Computed values

Task: estimate the ωB97M-V//r2SCAN+rVV10 with a CCSD(T) cluster correction result for the reaction Si-H* + SiMe3(NEt2) → Si-SiMe3* + HNEt2 (ligand exchange on a hydrogen-ended surface) on silicon (100)-(2×1) surface, dimer dangling bonds each saturated by one H (1.18 nm² cell) (remark: not checked against measurements).
Answer: adsorption energy prior to reaction, negative for binding -0.66 eV, reaction energy with both reactants and products at infinite separation 0.03 eV, reaction energy from separated reactants to adsorbed products, before desorption -0.35 eV and energy of desorption of the gaseous product 0.38 eV

Task: estimate the HSE06-D3(BJ)//r2SCAN+rVV10 result for the reaction O-SiPh(OMe)2* + H2O → O-SiPh(OH)(OMe)* + MeOH (co-reactant's ligand exchange; following O-H* + SiPh(OMe)3 → O-SiPh(OMe)2* + MeOH; the grafted Si is bonded to one O of the surface) on α-cristobalite SiO2(101) with single silanols (one OH per surface Si) at 4.9 per nm² (1.63 nm² cell) (remark: not checked against measurements).
Answer: adsorption energy prior to reaction, negative for binding -0.80 eV, reaction energy with both reactants and products at infinite separation 0.09 eV, energy change from the separated reactants to the separated products, at the energetically preferred site found -0.04 eV, reaction energy from separated reactants to adsorbed products, before desorption -0.61 eV and energy of desorption of the gaseous product 0.70 eV

Task: estimate the RPBE//r2SCAN+rVV10 result for the etch step (*Si)2(*SiH)GeH + H2O(g) → (*Si)2GeH(OH) + *SiH2 (H2O breaking the Ge-Si dimer bond) on Si0.5Ge0.5(100)-(2×1) slab with every dimer atom bonded to a single H (at a site where one Ge atom starts bonded to H at 1.54, Si at 2.40, Si at 2.41, Si at 2.44 Å, 1.22 nm² cell) (remark: not checked against measurements; one random arrangement of the alloy).
Answer: pre-reaction adsorption energy, negative for a bound state 0.09 eV and reaction energy relative to the separated reactants 0.42 eV

Task: estimate the rev-vdW-DF2//r2SCAN+rVV10 result for the reaction N-Hf(C5H5)(NMe2)2* + N2H4 → N-Hf(C5H5)(NMe2)(NHNH2)* + HNMe2 (co-reactant's ligand exchange; following N-H* + HfCp(NMe2)3 → N-Hf(C5H5)(NMe2)2* + HNMe2; the grafted Hf is bonded to one NH of the surface) on (0001) surface of β-Si3N4 covered by 6.0 NH2 and 6.0 NH per nm² (1.50 nm² cell) (remark: not checked against measurements).
Answer: adsorption energy prior to reaction, negative for binding -0.46 eV, reaction energy with both reactants and products at infinite separation -0.11 eV, energy change from the separated reactants to the separated products, at the energetically preferred site found -0.39 eV, reaction energy from separated reactants to adsorbed products, before desorption 0.03 eV and energy of desorption of the gaseous product -0.14 eV